Simulation summary

AlAs(110), 8.1 Å slab
functional: PBE
valence band maximum below the vacuum level: 5.36 eV
expt.: AlAs (F-43m): ionisation energy = 6 eV

ordered Sn0.25Si0.75(010) (Fmm2), H-capped slab of thickness 14.5 Å
functional: PBEsol
valence band maximum below the vacuum level: 4.36 eV

CaMg2Bi2(0001) (P-3m1), 7.6 Å slab
functional: PBEsol
valence band maximum below the vacuum level: 3.93 eV

LiGaS2(100) (Pna21), 6.5 Å slab
functional: PBE0@PBE
valence band maximum below the vacuum level: 7.12 eV

rock-salt BaSe(001) (Fm-3m), 6.7 Å slab
functional: PBE
valence band maximum below the vacuum level: 4.21 eV
expt.: BaSe (cubic, Fm-3m): ionisation energy = 4.7 eV (298 K, photoelectric threshold)

rock-salt PbTe(110) (Fm-3m), 9.2 Å slab
functional: HSE06
valence band maximum below the vacuum level: 5.05 eV
expt.: PbTe (Fm-3m): ionisation energy = 5 eV (photoemission threshold)

Sb2S3 (C2/m), two-dimensional structure, 2 ML
functional: PBE+D3(BJ)
valence band maximum below the vacuum level: 5.85 eV

LuTaO4 (P2/c), (001) surface, 5.2 Å film
functional: PBEsol
valence band maximum below the vacuum level: 6.78 eV

Al3PN2 (Cmc21), (110) surface, 15.1 Å film
functional: PBE+D3(BJ)
valence band maximum below the vacuum level: 5.66 eV

CoP2(100) (P21/c), 10.1 Å slab
functional: PBE
valence band maximum below the vacuum level: 5.17 eV

hexagonal CdTe(11-20), 11.5 Å slab
functional: optB88-vdW
valence band maximum below the vacuum level: 5.51 eV
expt.: CdTe (F-43m): ionisation energy = 5.8 eV

Mg3HgSTe3 (P3m1), (11-20) surface, 6.7 Å film
functional: HSE06@PBE
valence band maximum below the vacuum level: 5.90 eV

wurtzite GaP (P63mc), (11-20) surface, 7.8 Å film
functional: PBE
valence band maximum below the vacuum level: 5.55 eV
expt.: GaP (F-43m): ionisation energy = 6.01 eV

Zn3SO2(110) (Cmc21), 5.1 Å slab
functional: PBEsol
valence band maximum below the vacuum level: 6.32 eV

orthorhombic BaCl2(001), 18.7 Å slab
functional: rev-vdW-DF2
valence band maximum below the vacuum level: 6.76 eV

PdTeSe(11-20) (P3m1), 3.9 Å slab
functional: PBEsol
valence band maximum below the vacuum level: 4.26 eV